* monoclinic HfO2 (P21/c), N on O's site next to interstitial Li, charge +1, spin 1/2, on the O site with 3 Hf at a mean 2.08 Å, about C1 symmetry, nucleus: Hf with 6 O at 2.05 to 2.24 Å and 1 N at 2.14 Å, 2.14 Å from the atom with the most spin: DD-PBE0 on HSE06 geometries (remark: this charge is never the stable one; the isotropic part lacks core polarization) isotropic ¹⁷⁷Hf hyperfine coupling a -11.7 MHz, axial ¹⁷⁷Hf hyperfine coupling b (A∥ = a + 2b) 1.59 MHz